Simulation summary

## Ca5Ir3O12 [P-62m]
SCAN results
near-Fermi-level density of states (DOS, window half-width ≈ 0.4 eV): 0.502 states/eV per atom

## TaW3 [P4/mmm], Zr substituting for Ta, 1 in 8
N12 results
near-Fermi-level density of states (DOS, window half-width ≈ 0.4 eV): 0.441 states/eV per atom

## Pt3B [P2221], V_Pt[0] (site 2 of 3), periodic cell with 32 atoms
DFT (r2SCAN) results
near-Fermi-level density of states (DOS, window half-width ≈ 0.4 eV): 0.440 states/eV per atom

## PtCo8 [I4/mmm]
DFT (LDA) results
near-Fermi-level density of states (DOS, window half-width ≈ 0.4 eV): 1.264 states/eV per atom
degree of spin polarisation around E_F: -41.17 %
largest local magnetic moment (spin contribution): 1.572 μ_B

## Sr2Ir4InSb3 [C222], Sn_Sb (4-fold site), site fraction 1/9
DFT-PBEsol results
near-Fermi-level density of states (DOS, window half-width ≈ 0.4 eV): 0.566 states/eV per atom

## Hf2NiCu3Ga2 [P3m1], Cu_Ga[0] (next to 6 Cu), periodic cell with 32 atoms
r2SCAN-L results
near-Fermi-level density of states (DOS, window half-width ≈ 0.4 eV): 0.477 states/eV per atom

## Au3AgSn2 [Cmcm]
hybrid DFT (HSE06) results
near-Fermi-level density of states (DOS, window half-width ≈ 0.4 eV): 0.324 states/eV per atom

## Ta2Pd9Ni [P4/mmm], Ni_Ta[0], periodic cell with 48 atoms
DFT-PBEsol results
remark: doubtful
near-Fermi-level density of states (DOS, window half-width ≈ 0.4 eV): 0.806 states/eV per atom
degree of spin polarisation around E_F: -19.80 %
net spin magnetisation per cell: 3.413 μ_B
largest local magnetic moment (spin contribution): 0.832 μ_B

## Ta2NbRu [Fm-3m], V_Ta[0], periodic cell with 32 atoms
DFT-PBEsol results
near-Fermi-level density of states (DOS, window half-width ≈ 0.4 eV): 0.764 states/eV per atom

## L11-ordered AuCu, Pt_Au, site fraction 1/16
hybrid DFT (HSE06) results
near-Fermi-level density of states (DOS, window half-width ≈ 0.4 eV): 0.250 states/eV per atom

## BaZnGa [P-6m2], V_Ga[0], periodic cell with 24 atoms
DFT-PBEsol results
near-Fermi-level density of states (DOS, window half-width ≈ 0.4 eV): 0.823 states/eV per atom

## Nb3CN2 [P21], As_N (site 1 of 2), site fraction 1/8
DFT (LDA) results
near-Fermi-level density of states (DOS, window half-width ≈ 0.4 eV): 0.386 states/eV per atom

## Y2Ir3CoGa4 [P-4m2]
DFT (r2SCAN) results
near-Fermi-level density of states (DOS, window half-width ≈ 0.4 eV): 0.474 states/eV per atom

## Ba5Zn6 [P-6m2]
DFT (LDA) results
near-Fermi-level density of states (DOS, window half-width ≈ 0.4 eV): 0.836 states/eV per atom

## HfV6Ga6 [Immm]
DFT (r2SCAN) results
near-Fermi-level density of states (DOS, window half-width ≈ 0.4 eV): 0.790 states/eV per atom

## TaWN [P31m], C_N (site 2 of 2), site fraction 1/9
DFT (r2SCAN) results
near-Fermi-level density of states (DOS, window half-width ≈ 0.4 eV): 0.456 states/eV per atom

## InAl8 [I4/mmm], neutral In-on-Al antisite (next to 11 Al and 1 In), 27-atom cell
WC results
remark: doubtful
near-Fermi-level density of states (DOS, window half-width ≈ 0.4 eV): 0.437 states/eV per atom

## Hf2TaNb3C6 [P-3m1], V_Nb[0] (site 2 of 2), periodic cell with 48 atoms
r2SCAN+SOC results
near-Fermi-level density of states (DOS, window half-width ≈ 0.4 eV): 0.269 states/eV per atom

## GaIn3N3As [Pm]
MS1 results
near-Fermi-level density of states (DOS, window half-width ≈ 0.4 eV): 0.088 states/eV per atom

## V2MoSi [Ama2], v_Si[0], periodic cell with 32 atoms
hybrid DFT (HSE06) results
near-Fermi-level density of states (DOS, window half-width ≈ 0.4 eV): 0.595 states/eV per atom

## FeCoNi4S8 [I-4m2]
DFT (r2SCAN) results
near-Fermi-level density of states (DOS, window half-width ≈ 0.4 eV): 0.493 states/eV per atom

## V13Mo3 [Amm2], v_Mo[0] (next to 3 Mo and 11 V), periodic cell with 32 atoms
DFT-PBEsol results
near-Fermi-level density of states (DOS, window half-width ≈ 0.4 eV): 1.337 states/eV per atom

## YZr2N3 [I4/mmm], O_N (next to 1 Y and 5 Zr), site fraction 1/15
DFT-PBEsol results
near-Fermi-level density of states (DOS, window half-width ≈ 0.4 eV): 0.266 states/eV per atom

## Ti2Si3 [Fmmm], Sb substituting for Si (site 1 of 2), 1 in 18
HISS results
near-Fermi-level density of states (DOS, window half-width ≈ 0.4 eV): 0.275 states/eV per atom